Computed values

ScZn2Al (P4/mmm), on the lattice of ScZn2Ga
functional: r2SCAN meta-GGA
ρ0λ within the basal plane: 9.304 10⁻¹⁶ Ω m²
(ρλ)_c: 8.358 10⁻¹⁶ Ω m²

Mg2Rh (P-3m1)
functional: DFT (PBEsol)
ρ0λ within the basal plane: 11.62 10⁻¹⁶ Ω m²
(ρλ)_c: 12.52 10⁻¹⁶ Ω m²
VRH Poisson's ratio: 0.343
polycrystalline longitudinal sound velocity: 4.996 km/s
polycrystalline transverse sound velocity: 2.443 km/s
Debye temperature from elastic wave velocities: 323.0 K

Co2Zn2Si (P-3m1)
functional: DFT (PBEsol)
ρ0λ within the basal plane: 10.05 10⁻¹⁶ Ω m²
(ρλ)_c: 20.43 10⁻¹⁶ Ω m²
VRH Poisson's ratio: 0.319
polycrystalline longitudinal sound velocity: 5.827 km/s
polycrystalline transverse sound velocity: 3.002 km/s
Debye temperature from elastic wave velocities: 430.1 K

HfCuNi (I4mm)
functional: r2SCAN meta-GGA
ρ0λ within the basal plane: 12.88 10⁻¹⁶ Ω m²
(ρλ)_c: 17.54 10⁻¹⁶ Ω m²

CaHfPt2 (P4/mmm), on the lattice of CaHfNi2
functional: r2SCAN meta-GGA
ρ0λ within the basal plane: 10.73 10⁻¹⁶ Ω m²
(ρλ)_c: 9.834 10⁻¹⁶ Ω m²

InGaAsSb (P4mm), (001) plane strained biaxially by +0.75%
functional: r2SCAN meta-GGA
ρ0λ within the basal plane: 12.14 10⁻¹⁶ Ω m²
(ρλ)_c: 65.48 10⁻¹⁶ Ω m²
E(ε) − E(0): 0.887 meV per atom
mean in-plane stress σ∥ (positive = tensile): 0.759 GPa

Ti2AlC (R3m)
functional: r2SCAN meta-GGA
ρ0λ within the basal plane: 13.68 10⁻¹⁶ Ω m²
(ρλ)_c: 114.4 10⁻¹⁶ Ω m²

MgLa3Y2 (P4/mmm)
functional: DFT (PBEsol)
ρ0λ within the basal plane: 13.03 10⁻¹⁶ Ω m²
(ρλ)_c: 23.77 10⁻¹⁶ Ω m²
VRH Poisson's ratio: 0.298
polycrystalline longitudinal sound velocity: 3.205 km/s
polycrystalline transverse sound velocity: 1.720 km/s
Debye temperature from elastic wave velocities: 180.3 K

PtAu2 (I4/mmm)
functional: r2SCAN meta-GGA
ρ0λ within the basal plane: 8.033 10⁻¹⁶ Ω m²
(ρλ)_c: 11.31 10⁻¹⁶ Ω m²

Rh3Zn2In (P4/mmm)
functional: DFT (PBEsol)
ρ0λ within the basal plane: 9.776 10⁻¹⁶ Ω m²
(ρλ)_c: 13.60 10⁻¹⁶ Ω m²
VRH Poisson's ratio: 0.309
polycrystalline longitudinal sound velocity: 5.287 km/s
polycrystalline transverse sound velocity: 2.778 km/s
Debye temperature from elastic wave velocities: 382.4 K

HfZrAg2 (P4mm)
functional: r2SCAN meta-GGA
ρ0λ within the basal plane: 12.45 10⁻¹⁶ Ω m²
(ρλ)_c: 17.28 10⁻¹⁶ Ω m²

Hf3In2Al (P4/mmm)
functional: DFT (PBEsol)
ρ0λ within the basal plane: 8.762 10⁻¹⁶ Ω m²
(ρλ)_c: 31.14 10⁻¹⁶ Ω m²
VRH Poisson's ratio: 0.268
polycrystalline longitudinal sound velocity: 4.199 km/s
polycrystalline transverse sound velocity: 2.363 km/s
Debye temperature from elastic wave velocities: 288.6 K

ZrNi2P2 (P-3m1)
functional: DFT (PBEsol)
ρ0λ within the basal plane: 9.275 10⁻¹⁶ Ω m²
(ρλ)_c: 7.697 10⁻¹⁶ Ω m²
VRH Poisson's ratio: 0.312
polycrystalline longitudinal sound velocity: 6.579 km/s
polycrystalline transverse sound velocity: 3.442 km/s
Debye temperature from elastic wave velocities: 475.2 K

Hf2TiNbGe2 (P-4m2)
functional: DFT (PBEsol)
ρ0λ within the basal plane: 13.86 10⁻¹⁶ Ω m²
(ρλ)_c: 19.24 10⁻¹⁶ Ω m²
VRH Poisson's ratio: 0.301

Zr2In (P63/mmc)
functional: DFT (PBEsol)
ρ0λ within the basal plane: 19.32 10⁻¹⁶ Ω m²
(ρλ)_c: 6.415 10⁻¹⁶ Ω m²
VRH Poisson's ratio: 0.297
polycrystalline longitudinal sound velocity: 4.811 km/s
polycrystalline transverse sound velocity: 2.585 km/s
Debye temperature from elastic wave velocities: 308.4 K

RuPt2 (P-3m1)
functional: DFT (PBEsol)
ρ0λ within the basal plane: 4.454 10⁻¹⁶ Ω m²
(ρλ)_c: 6.688 10⁻¹⁶ Ω m²

PdAuAg (I4mm)
functional: optB88-vdW
ρ0λ within the basal plane: 8.814 10⁻¹⁶ Ω m²
(ρλ)_c: 12.48 10⁻¹⁶ Ω m²

BaRu2BGe2 (P4/mmm)
functional: DFT (PBEsol)
ρ0λ within the basal plane: 19.45 10⁻¹⁶ Ω m²
(ρλ)_c: 27.42 10⁻¹⁶ Ω m²
VRH Poisson's ratio: 0.206
polycrystalline longitudinal sound velocity: 4.998 km/s
polycrystalline transverse sound velocity: 3.041 km/s
Debye temperature from elastic wave velocities: 383.5 K

Ti2PtPdIn2 (P-6m2)
functional: DFT (PBEsol)
ρ0λ within the basal plane: 22.82 10⁻¹⁶ Ω m²
(ρλ)_c: 5.315 10⁻¹⁶ Ω m²
VRH Poisson's ratio: 0.384
polycrystalline longitudinal sound velocity: 4.417 km/s
polycrystalline transverse sound velocity: 1.918 km/s
Debye temperature from elastic wave velocities: 251.3 K

SrYAu2Ga2 (P-3m1)
functional: DFT (PBEsol)
ρ0λ within the basal plane: 15.74 10⁻¹⁶ Ω m²
(ρλ)_c: 17.98 10⁻¹⁶ Ω m²
VRH Poisson's ratio: 0.270
polycrystalline longitudinal sound velocity: 3.647 km/s
polycrystalline transverse sound velocity: 2.047 km/s
Debye temperature from elastic wave velocities: 241.2 K

Ag2GaSn (P4/mmm)
functional: r2SCAN meta-GGA
ρ0λ within the basal plane: 8.095 10⁻¹⁶ Ω m²
(ρλ)_c: 10.22 10⁻¹⁶ Ω m²

Sc2IrSn (P4/mmm)
functional: DFT (PBEsol)
ρ0λ within the basal plane: 19.98 10⁻¹⁶ Ω m²
(ρλ)_c: 11.53 10⁻¹⁶ Ω m²
VRH Poisson's ratio: 0.322
polycrystalline longitudinal sound velocity: 4.256 km/s
polycrystalline transverse sound velocity: 2.182 km/s
Debye temperature from elastic wave velocities: 271.9 K

TaAgCu2 (P4/mmm)
functional: r2SCAN meta-GGA
ρ0λ within the basal plane: 7.334 10⁻¹⁶ Ω m²
(ρλ)_c: 12.97 10⁻¹⁶ Ω m²

ZnZr2N (R3m)
functional: r2SCAN meta-GGA
ρ0λ within the basal plane: 14.50 10⁻¹⁶ Ω m²
(ρλ)_c: 20.96 10⁻¹⁶ Ω m²